DFT results

ordered Hf₁.₅Ti₁.₅Ir (R32, no. 155) by r2SCAN+rVV10 → volume 17.2 Å3/atom
ZrHfSe₂Te₂ (P2/m, no. 10) by HISS → calculated smallest valence-to-conduction band gap at the same k-point 0.536 eV
In₄CuO₇ (C2/m, no. 12) by r²SCAN → theoretical density 6.460 g/cm^3, mean nearest-neighbour distance 2.023 Å, cell length a 11.71 Å, unit-cell edge length b 3.686 Å, unit cell dimension c 9.278 Å, cell angle beta (conventional cell) 125.5 degrees
TiWN (P4/nmm, no. 129) by HSE → electronic DOS in a window of about ±0.2 eV centered on the Fermi energy 0.480 states/eV per atom, isotropic shear modulus μ (Hill approximation) 144.5 GPa, polycrystalline Young's modulus (Hill) 371.4 GPa, elastic constant C11 474.9 GPa, elastic constant C12 110.6 GPa, elastic constant C13 227.3 GPa
TaRh₂ (C2/m, no. 12) by PET-OMat-S (machine-learned potential) → relative total energy (Pnma phase taken as zero) 8.93 meV/atom
Pd3Cu7 (C2/m), +2.4% uniaxial strain along [001], other dimensions held by r²SCAN → electronic DOS in a window of about ±0.2 eV centered on the Fermi energy 0.304 states/eV per atom, E(ε) − E(0) 5.762 meV/atom, uniaxial normal stress (compression negative) 5.799 GPa
VTaS₄ (P1̄, no. 2) by GGA-PBEsol → ΔEf -0.94 eV atom⁻¹
MnPd2Au (Fm-3m) by PBEsol+SOC → electronic DOS in a window of about ±0.2 eV centered on the Fermi energy 0.282 states/eV per atom, maximum site-projected spin moment 3.980 Bohr magnetons, maximum on-site orbital magnetic moment (absolute value) 0.015 Bohr magnetons
AgCu5 (P-62m) by BLYP → elastic constant C33 206.1 GPa, elastic constant C44 32.69 GPa, Voigt-Reuss-Hill Poisson ratio ν_VRH 0.378, vL (polycrystal) 4.372 km s⁻¹, shear sound speed (polycrystalline) 1.934 km s⁻¹, elastic-constant Debye temperature TD 273.0 K
Sc₃Hf₂ZrRu₃Ir₃ (Imm2, no. 44), -2.25% biaxial strain in the (010) plane by GGA-PBEsol → calculated bandgap energy 0.00 eV
Nb6FeBi2 (P-62m), -4.5% biaxial strain in the (11-20) plane by r²SCAN → cell length a 7.393 Å, unit cell dimension c 3.317 Å, theoretical density 10.39 g/cm^3, mean nearest-neighbour distance 2.675 Å, first-shell Nb bond distance (max.) 3.758 Å, strain component in the direction normal to (112̄0) 6.106 %
Ni₄Ru₃Al (Pmmm, no. 47), -0.75% biaxial strain in the (001) plane by GGA-PBEsol → volume 11.8 Å3/atom
Pd₂AlSn (P2₁/c, no. 14), -2.4% uniaxial strain along [001] by TASK → electronic DOS in a window of about ±0.4 eV centered on the Fermi energy 0.236 states/eV per atom
SrHg₂InBi (C2/m, no. 12), +2% biaxial strain in the (010) plane, other dimensions held by LAK (remark: doubtful) → electronic DOS in a window of about ±0.2 eV centered on the Fermi energy 0.196 states/eV per atom
Cd₂Zn₂S₃Se (R3m, no. 160) by r²SCAN → conduction-band effective mass 0.16 m0
Ga₆AlPSb₆ (Imm2, no. 44) by HSE → calculated bandgap energy 0.91 eV